First-principles data

Compound & Case & Method & Remark & Result \\
\hline
α-Al2O3 & carbon dopant on an oxygen site next to a carbon dopant on an oxygen site, charge +1, spin 1/2, about C1 symmetry, nucleus: Al with 5 O at 1.86 to 1.97 Å and 1 C at 2.04 Å, 2.78 Å from the atom with the most spin & HSE06 & the sign means little, as η is near 1 & ²⁷Al quadrupolar coupling constant 3.60 MHz; asymmetry of the EFG tensor 0.98 \\
amorphous In-Zn-O with In:Zn = 1:2 & O atom (bonded to 1 In and 3 Zn; 3.81 Å from the defect) at an O vacancy (charge +2; the missing O was bonded to 2 In and 2 Zn; nearest metals In at 2.4 Å, In at 2.4 Å, Zn at 2.5 Å, Zn at 2.5 Å and Zn at 2.8 Å) & LAK on r2SCAN geometries & such values missed their lab check; a learned potential made the glass; includes a lasting rearrangement of the glass & oxygen-17 quadrupolar coupling C_Q -1.98 MHz \\
amorphous In-Ga-O with In:Ga = 1:2 & O atom (bonded to 4 In; 3.53 Å from the defect) at interstitial H (charge -1; as a hydroxyl; nearest metals Ga at 2.4 Å, Ga at 2.5 Å, Ga at 2.6 Å, Ga at 2.6 Å and In at 2.8 Å) & HSE06 on r2SCAN geometries & such values missed their lab check; a learned potential made the glass; metals trap two of the electrons, and in HSE06 such forms are almost never as stable as charge +1; includes a lasting rearrangement of the glass & oxygen-17 quadrupolar coupling C_Q 3.54 MHz \\
Ge(110) with top-site H termination (one H per top Ge atom) and 6.6 Cl per nm² substituted for H & removal of one surface atom as GeCl4(g), 1.36 nm² cell & r2SCAN+rVV10 & not checked against measurements; an upper bound & ΔE_removal at the most favorable site found, with any ligands drawn from the surface 3.38 eV \\
interstitial O atom in the vicinity of the a-HfO2/a-In2O3 interface & 3.1 Å into the amorphous HfO2 from interface 1, bonded to 3 Hf at charge 0, bonded to 3 Hf at charge -2 & HSE06 & one site in one model; a metastable level; includes a wider rearrangement of the stack; the defect moves or rebonds away from this site; not converged with the cell's size; its depth differs with its charge; this method missed its lab check; includes rebonding & vertical defect level above the valence band edge of amorphous In2O3, charge state -1 to -2 2.49 eV; relaxation energy after the vertical transition from charge -1 to -2 1.78 eV; mass-weighted atomic displacement on charge capture or emission, ΔQ (-1/-2) 17.8 amu^½ Å \\
interstitial O near the interfaces of HfO2 over SiO2 on Si(110) & 4.1 Å into the amorphous HfO2 from interface 3, the second interface of SiO2 with HfO2, bonded to 2 Hf + 1 O at charge 0, bonded to 3 Hf at charge -2, Fermi level at the VBM of Si, against O2 molecules & r²SCAN & one site in one model; the defect moves or rebonds away from this site; its depth differs with its charge; not checked against measurements & E_f (q = -2) -3.10 eV \\
a-InGaZnO4 model prepared by cooling at 3 K/ps & Zn atom (bonded to 4 O; 2.48 Å from the defect) at an O vacancy holding two H (charge +2; as one H on metal and a hydroxyl; the missing O was bonded to 2 In and 2 Zn; nearest metals In at 2.1 Å, In at 2.1 Å, Zn at 2.2 Å, Zn at 2.5 Å and Ga at 3.4 Å) & r²SCAN & not checked against measurements; a learned potential made the glass; without the cell's charged background, about 0.2 eV higher per unit of positive charge; with the core hole its sign may differ & initial-state Zn 1s core-level binding energy shift relative to the Zn average in the defect-free film 0.01 eV; Zn 1s binding energy shift in the initial-state approximation, relative to the same atom without the defect 0.35 eV \\
Br/Ru(10-10) with 8.7 Br atoms nm⁻² adsorbed on the originally clean surface & 0.92 nm² cell & r2SCAN+rVV10 & from a provisional projection; r2SCAN+rVV10's magnetism here may be an artefact & initial mean ICOHP of intact Ru–Ru backbonds, surface Ru later bonded to 1 added Br -1.56 eV; back-bond strength as mean ICOHP after modification, intact Ru–Ru bonds of surface Ru bonded to 1 added Br -1.54 eV \\
the reaction IrCp(CO)2* → Ir(cyclo[CCHCHCHCH])(CO)2* + H* on Ir(111) precovered with 3.7 NH per nm² & 1.61 nm² cell & harmonic transition-state theory on optB88-vdW//rev-vdW-DF2 & the same calculation in rev-vdW-DF2 missed its lab check on clean surfaces' barriers; the layer has a lower arrangement that the search missed; the layer rearranges into a higher form than its reference, and a lower one may exist; the search may have missed a lower arrangement of the layer; may be too fast, as any rise to the separated fragments isn't counted & log10 of the reactive sticking coefficient at 300 °C, neglecting site blocking by the layer 0.0 \\
amorphous SiO2 on an amorphous InGaZnO4 substrate & Ga atom (bonded to 5 O at 1.80 to 2.19 Å; 4.1 Å from the defect's centre; 0.9 Å into the amorphous InGaZnO4 from the interface) at C on O's site with added H (charge +7; 4.5 Å into the amorphous InGaZnO4 from the interface) in a stack & PBEsol ΔSCF on HSE06 geometries & atoms' shifts narrowly missed their lab check; one small model of the interface; includes a wider rearrangement of the stack; an unsure alignment; atoms move off their sites & defect-induced shift in the Ga 2p binding energy of the same atom 1.28 eV; Ga 2p binding-energy shift excluding final-state screening, vs. the same atom with no defect 1.15 eV; Ga 2p chemical shift due to final-state effects, relative to the same atom in the defect-free system 0.13 eV \\
α-cristobalite SiO2(101) with a single-silanol density of 4.9 nm⁻² & reaction O-InMe2* + tBuOH → O-InMe(OtBu)* + CH4 (co-reactant's ligand exchange; following O-H* + InMe3 → O-InMe2* + CH4; the grafted In is bonded to one O and one OH of the surface), 1.63 nm² cell & transition-state theory on HSE06-D3(BJ)//r2SCAN+rVV10 with a ωB97M-V cluster correction & r2SCAN+rVV10 missed its lab check on barriers & decadic logarithm of the unimolecular rate constant (s⁻¹) for reaction of the adsorbed complex at 100 °C -3.7; decadic logarithm of the unimolecular rate constant (s⁻¹) for reaction of the adsorbed complex at 200 °C -0.1; decadic logarithm of the unimolecular rate constant (s⁻¹) for reaction of the adsorbed complex at 300 °C 2.2; decadic logarithm of the unimolecular rate constant (s⁻¹) for reaction of the adsorbed complex at 400 °C 3.9 \\
amorphous In-Ga-O with In:Ga = 2:1 & nearest metal to an H on metal at an O vacancy holding one H (charge -1; with two electrons trapped on metals) & LAK on r2SCAN geometries & such values missed their lab check, which had only other elements; a learned potential made the glass; most sites may ionize in a larger cell; some sites include a lasting rearrangement of the glass; most sites are probably less stable than at charge +1 & mean abs(C_Q) of ¹¹⁵In over 8 sites where the atom is In 235 MHz; unsigned quadrupolar coupling C_Q of the ¹¹⁵In nucleus, lowest value among 8 sites where the species is In 79 MHz; magnitude of the ¹¹⁵In NQCC C_Q, highest of 8 In-occupied sites 434 MHz; 1σ spread in the magnitude of C_Q(¹¹⁵In) across 8 In sites 100 MHz \\
reaction Ru(tmm)(CO)2* → Ru(tmm)(CO)* + CO* on Al/Ru-terminated RuAl(110) & tmm: trimethylenemethane & harmonic transition-state theory on RPBE//rev-vdW-DF2 & - & decadic logarithm of the forward rate coefficient in s⁻¹ at 200 °C 10.5; decadic logarithm of the forward rate coefficient in s⁻¹ at 300 °C 11.0; decadic logarithm of the forward rate coefficient in s⁻¹ at 400 °C 11.3; lg(k_rev/s⁻¹) at 300 °C, site-normalised, unit coverages 4.0 \\
Pd_Si defect in the topmost plane of the Si-terminated (011) surface of IrSi & axes b < a < c & BEEF-vdW on rescaled rev-vdW-DF2 geometries & the same calculation in rev-vdW-DF2 missed its lab check on pure metals & substitution energy of Pd for Si relative to bulk Pd and bulk Si 1.65 eV \\
a 5-atom Zn cluster on Ti(0001) & lowest form found, unreacted with the surface & GGA-PBEsol & the same calculation in r2SCAN+rVV10 missed its lab check; a larger cell may hold a lower, longer shape; the program warned about an electronic state; the slab's magnetism may be an artefact & energy per atom to break the cluster up completely into isolated adatoms on the surface 0.11 eV; single-atom removal energy, referenced to an isolated adatom on the surface 0.22 eV; ΔE per atom relative to bulk metal -0.39 eV; average energy per atom needed to remove all atoms of the cluster from the surface to vacuum as free atoms 1.98 eV; fragmentation energy, N → 3 + 2 atoms, both fragments adsorbed 0.28 eV \\
aqueous cleavage of the Si-O bond of Si(CH=CH2)(CH3)2-OSiH3 (a cluster model of a silylated oxide or low-k film) by F⁻ & 3 further explicit waters, etchant at 1 mol/L, associative path & PBE0-D3(BJ)/SMD//B3LYP-D4 & this method missed its lab check & Gibbs energy of activation at 25 °C taken as the largest increase from the reactants or any preceding minimum 93.4 kJ mol⁻¹; decadic logarithm of the Eyring–Polanyi rate per bond in s⁻¹ at 25 °C with etchant at 1 mol dm⁻³ -3.6 \\
zinc in place of an titanium atom in amorphous Ti47N33O20 & mean over sites & PBEsol on r2SCAN geometries & not checked against measurements; a learned potential made the glass; only 1 site gave a value; sites were chosen for an easy hop of the host's atom & solute–vacancy binding energy for an adjacent Ti vacancy (positive = attraction) -0.14 eV \\
interstitial H in non-crystalline Sn-Zn oxide of metal ratio Sn:Zn = 1:2 & mean over samples & HISS + transition-state theory with r2SCAN prefactors & a learned potential made the glass; the activation energy is too high, to judge by measurements on In-Ga-Zn oxides & log10 D_eff [cm²/s] (T = 100 °C, EF = CBM, trapping at q = -1) -20.1; log10 D_eff [cm²/s] (T = 200 °C, EF = CBM, trapping at q = -1) -16.1; log10 D_eff [cm²/s] (T = 300 °C, EF = CBM, trapping at q = -1) -13.4; log10 D_eff [cm²/s] (T = 400 °C, EF = CBM, trapping at q = -1) -11.6 \\
Al-doped antipolar orthorhombic Pbca Hf0.25Zr0.75O2 with 12.5% Al on the cation sites and 3.12% charge-compensating O vacancies on the O sites & stress-free, one quasi-random Zr21Hf7Al4O62 cell & GGA-PBEsol & not checked against measurements & calculated Eg (counting any defect levels) 3.6 eV \\
Si–O bond cleavage in Si(OH)2F-OSi(OH)3 (a cluster model of SiO2) by HF in aqueous solution & no further explicit waters, etchant at 1 mol/L, associative path & PBE0-D3(BJ)/SMD//B3LYP-D4 & this method missed its lab check; the change with temperature is unreliable & decadic logarithm of the Eyring–Polanyi rate per bond in s⁻¹ at 80 °C with etchant at 1 mol dm⁻³ -1.8 \\
SiHCl2 adsorbed on Si-terminated tetragonal MoSi2(112) precovered with 3.6 (Cp) per nm² & 1.65 nm² cell & rev-vdW-DF2 & this method missed its lab check on clean surfaces; the layer rearranges into a higher form than its reference, and a lower one may exist; an adsorbed state may be short-lived; the search may have missed a lower arrangement of the layer; the clean surface's cell may differ in width & change in adsorption energy relative to the clean surface (positive = weaker binding) 1.07 eV \\
decomposition of SiF2I2* into SiFI2* and F* over Si/Ti-terminated TiSi2(131) in the C54 phase (lattice constants ordered a < b < c) & - & harmonic transition-state theory on r2SCAN+rVV10//rev-vdW-DF2 & the same calculation in rev-vdW-DF2 missed its lab check on barriers; it probably has a faster way to split; only an estimate, as no saddle converged; a reactant or product has no intact minimum & lg(k_rev/s⁻¹) at 300 °C, site-normalised, unit coverages -6.2 \\
Si–H bond scission by NH2O⁻(aq) in the SiGe model cluster SiH2(GeH3)–H & 3 further explicit waters, etchant at 1 mol/L, associative path & r2SCAN-D4/SMD//B3LYP-D4 & this method missed its lab check & ΔG(separated reactants → reactant complex) at 25 °C 28.4 kJ mol⁻¹; free energy of the adduct intermediate relative to the isolated reactants at 25 °C 7.3 kJ mol⁻¹; ΔG‡ of TS2 (Si–H scission with H transfer, 25 °C) measured from the separated reactants 60.7 kJ mol⁻¹; relative free energy of the product complex (PC) at 25 °C, with the sum of the isolated reactants set to zero -52.4 kJ mol⁻¹ \\
polar Pca2₁ phase of HfO2 with 6.25 cat.% In and compensating vacancies on 1.56% of O sites & clamped to the polar phase's (001) plane at -2% biaxial strain, in its own lowest orientation, one quasi-random Hf30In2O63 cell & r2SCAN+rVV10 & not checked against measurements & relative energy with respect to the ferroelectric Pca2_1 film -25.6 meV per formula unit \\